First-principles data

* Br$_2$Cl$_4$Cs$_2$Th [C2/m, monoclinic]: SevenNet-0+D3(BJ) (machine-learned potential) modulus of rigidity (Hill average) 4.20 GPa, VRH Young's modulus 11.38 GPa, Poisson's ratio (Voigt–Reuss–Hill average) 0.355, isotropic aggregate V$_P$ 2.108 km s⁻¹, S-wave velocity of the polycrystalline material 1.000 km s⁻¹, Debye temperature (elastic) 102.3 K
* CsF$_6$Ge$_2$Na [Pm, monoclinic]: PET-MAD-S 1.6 (machine-learned potential) modulus of rigidity (Hill average) 5.62 GPa, VRH Young's modulus 13.77 GPa, Poisson's ratio (Voigt–Reuss–Hill average) 0.226, isotropic aggregate V$_P$ 2.327 km s⁻¹, S-wave velocity of the polycrystalline material 1.384 km s⁻¹, Debye temperature (elastic) 159.3 K
* CaPdSi [P4/nmm, tetragonal]: MACE-MPA-0 (machine-learned potential) modulus of rigidity (Hill average) 31.91 GPa, VRH Young's modulus 83.02 GPa, elastic stiffness constant C$_{11}$ 112.4 GPa, elastic stiffness constant C$_{12}$ 24.91 GPa, elastic stiffness constant C$_{13}$ 60.98 GPa, elastic stiffness constant C$_{33}$ 122.2 GPa
* Ag$_2$Al$_2$Sr [I4/mmm, tetragonal]: PET-MAD-S 1.6 (machine-learned potential) modulus of rigidity (Hill average) 23.41 GPa, VRH Young's modulus 62.05 GPa, elastic stiffness constant C$_{11}$ 107.2 GPa, elastic stiffness constant C$_{12}$ 16.11 GPa, elastic stiffness constant C$_{13}$ 51.18 GPa, elastic stiffness constant C$_{33}$ 82.74 GPa
* Ba2SrIn2As2P2 [Cm]: PBEsol modulus of rigidity (Hill average) 22.52 GPa, VRH Young's modulus 57.37 GPa, maximum zone-centre vibrational frequency of the computational cell 286.3 cm-1, alloy formation enthalpy from the C2/m parent compounds Ba$_2$SrIn$_2$As$_4$ and Ba$_2$SrIn$_2$P$_4$ 3.929 meV per atom, Poisson's ratio (Voigt–Reuss–Hill average) 0.274, isotropic aggregate V$_P$ 3.703 km s⁻¹
* C$_2$GeNb$_4$Zn [P$\bar{6}$m2, hexagonal]: PET-OMat-S (machine-learned potential) modulus of rigidity (Hill average) 90.38 GPa, VRH Young's modulus 228.8 GPa, elastic stiffness constant C$_{11}$ 285.6 GPa, elastic stiffness constant C$_{12}$ 99.76 GPa, elastic stiffness constant C$_{13}$ 113.9 GPa, elastic stiffness constant C$_{33}$ 240.1 GPa
* CuLi$_2$S$_3$SeV [Cm, monoclinic]: MACE-MPA-0 (machine-learned potential) modulus of rigidity (Hill average) 9.42 GPa, VRH Young's modulus 23.58 GPa, maximum zone-centre vibrational frequency of the computational cell 464.5 cm-1, alloy formation enthalpy from the R3m parent compounds Cu$_3$VS$_3$Se and Li$_3$VS$_3$Se 14.30 meV per atom, Poisson's ratio (Voigt–Reuss–Hill average) 0.251, isotropic aggregate V$_P$ 3.378 km s⁻¹
* Al4PBiSb2 [R3m]: PET-MAD-S 1.6 (machine-learned potential) modulus of rigidity (Hill average) 30.53 GPa, VRH Young's modulus 77.18 GPa, elastic stiffness constant C$_{11}$ 97.17 GPa, elastic stiffness constant C$_{12}$ 33.75 GPa, elastic stiffness constant C$_{13}$ 28.93 GPa, elastic stiffness constant C$_{33}$ 114.0 GPa
* Cu2NiSiS3Te [Cm]: PET-OMat-S (machine-learned potential) modulus of rigidity (Hill average) 26.58 GPa, VRH Young's modulus 71.08 GPa, Poisson's ratio (Voigt–Reuss–Hill average) 0.337, isotropic aggregate V$_P$ 4.761 km s⁻¹, S-wave velocity of the polycrystalline material 2.360 km s⁻¹, Debye temperature (elastic) 295.3 K
* Y2WN4 [Fddd]: PET-MAD-S 1.6+D3(BJ) (machine-learned potential) modulus of rigidity (Hill average) 59.23 GPa, VRH Young's modulus 156.6 GPa, Poisson's ratio (Voigt–Reuss–Hill average) 0.322, isotropic aggregate V$_P$ 5.798 km s⁻¹, S-wave velocity of the polycrystalline material 2.973 km s⁻¹, Debye temperature (elastic) 403.9 K
* AgF2H [P63/mmc]: PBEsol modulus of rigidity (Hill average) 2.56 GPa, VRH Young's modulus 7.54 GPa, elastic stiffness constant C$_{11}$ 45.75 GPa, elastic stiffness constant C$_{12}$ 42.97 GPa, elastic stiffness constant C$_{13}$ 49.61 GPa
* AgCuScAlS4 [I-4]: PET-OMAD-S (machine-learned potential) modulus of rigidity (Hill average) 17.34 GPa, VRH Young's modulus 48.35 GPa, maximum zone-centre vibrational frequency of the computational cell 417.6 cm-1, alloy formation enthalpy from the I$\bar{4}$2m parent compounds AgCuAl$_2$S$_4$ and AgCuSc$_2$S$_4$ -7.512 meV per atom, Poisson's ratio (Voigt–Reuss–Hill average) 0.394
* PdAuNi2Sn8 [I4/mmm]: PET-OMat-S (machine-learned potential) modulus of rigidity (Hill average) 8.66 GPa, VRH Young's modulus 24.96 GPa, maximum zone-centre vibrational frequency of the computational cell 152.1 cm-1, alloy formation enthalpy from the P4/mmm parent compounds PdNiSn$_4$ and AuNiSn$_4$ 5.205 meV per atom, Poisson's ratio (Voigt–Reuss–Hill average) 0.441, isotropic aggregate V$_P$ 3.137 km s⁻¹
* In2AlP2As [P3m1]: GFN1-xTB (tight binding) modulus of rigidity (Hill average) 21.59 GPa, VRH Young's modulus 58.24 GPa, elastic stiffness constant C$_{11}$ 101.5 GPa, elastic stiffness constant C$_{12}$ 53.07 GPa, elastic stiffness constant C$_{13}$ 44.36 GPa, elastic stiffness constant C$_{33}$ 92.28 GPa
* O$_8$SiSn$_3$ [C2/m, monoclinic]: r2SCAN modulus of rigidity (Hill average) 116.3 GPa, VRH Young's modulus 297.3 GPa, Poisson's ratio (Voigt–Reuss–Hill average) 0.278, isotropic aggregate V$_P$ 7.641 km s⁻¹, S-wave velocity of the polycrystalline material 4.236 km s⁻¹
* C$_4$NbZr$_3$ [Pmmm, orthorhombic]: MACE-MPA-0 (machine-learned potential) modulus of rigidity (Hill average) 187.7 GPa, VRH Young's modulus 463.2 GPa, Poisson's ratio (Voigt–Reuss–Hill average) 0.234, isotropic aggregate V$_P$ 8.937 km s⁻¹, S-wave velocity of the polycrystalline material 5.265 km s⁻¹, Debye temperature (elastic) 744.3 K
* MgHg2ZnSeTe3 [Cm]: PBEsol modulus of rigidity (Hill average) 15.11 GPa, VRH Young's modulus 40.61 GPa, maximum zone-centre vibrational frequency of the computational cell 291.2 cm-1, alloy formation enthalpy from the Cm parent compounds Mg$_3$ZnSeTe$_3$ and Hg$_3$ZnSeTe$_3$ 1.511 meV per atom, Poisson's ratio (Voigt–Reuss–Hill average) 0.344, isotropic aggregate V$_P$ 3.144 km s⁻¹
* BaGaBi [P3m1]: r2SCAN modulus of rigidity (Hill average) 19.13 GPa, VRH Young's modulus 48.52 GPa, elastic stiffness constant C$_{11}$ 62.93 GPa, elastic stiffness constant C$_{12}$ 19.81 GPa, elastic stiffness constant C$_{13}$ 25.63 GPa
* Cd$_4$SSe$_5$Zn$_2$ [P3m1, trigonal]: PET-OMat-S (machine-learned potential) modulus of rigidity (Hill average) 17.85 GPa, VRH Young's modulus 47.70 GPa, elastic stiffness constant C$_{11}$ 71.06 GPa, elastic stiffness constant C$_{12}$ 37.45 GPa, elastic stiffness constant C$_{13}$ 33.23 GPa, elastic stiffness constant C$_{33}$ 88.03 GPa
* MoNiTi$_2$ [P4/mmm, tetragonal]: SevenNet-0 (machine-learned potential) modulus of rigidity (Hill average) 9.13 GPa, VRH Young's modulus 26.95 GPa, elastic stiffness constant C$_{11}$ 231.3 GPa, elastic stiffness constant C$_{12}$ 170.6 GPa, elastic stiffness constant C$_{13}$ 164.8 GPa, elastic stiffness constant C$_{33}$ 219.3 GPa
* GaInN$_4$Sc$_2$ [Cmmm, orthorhombic]: PET-OMAD-S (machine-learned potential) modulus of rigidity (Hill average) 121.7 GPa, VRH Young's modulus 301.6 GPa, Poisson's ratio (Voigt–Reuss–Hill average) 0.239, isotropic aggregate V$_P$ 7.594 km s⁻¹, S-wave velocity of the polycrystalline material 4.447 km s⁻¹, Debye temperature (elastic) 657.2 K
* Cd$_3$Hg$_2$S$_4$Te [R3m, rhombohedral]: PET-MAD-S 1.6 (machine-learned potential) modulus of rigidity (Hill average) 14.39 GPa, VRH Young's modulus 39.58 GPa, elastic stiffness constant C$_{11}$ 77.06 GPa, elastic stiffness constant C$_{12}$ 42.90 GPa, elastic stiffness constant C$_{13}$ 38.35 GPa, elastic stiffness constant C$_{33}$ 84.39 GPa
* Al$_4$AsNP$_2$ [Pmm2, orthorhombic]: PBEsol modulus of rigidity (Hill average) 49.18 GPa, VRH Young's modulus 126.3 GPa, Poisson's ratio (Voigt–Reuss–Hill average) 0.284, Vickers hardness (empirical model) 7.426 GPa, isotropic aggregate V$_P$ 7.357 km s⁻¹
* CHf$_3$O$_2$ [I4/mmm, tetragonal]: SevenNet-l3i5 (machine-learned potential) modulus of rigidity (Hill average) 85.35 GPa, VRH Young's modulus 231.2 GPa, elastic stiffness constant C$_{11}$ 393.1 GPa, elastic stiffness constant C$_{12}$ 243.3 GPa, elastic stiffness constant C$_{13}$ 190.1 GPa, elastic stiffness constant C$_{33}$ 358.4 GPa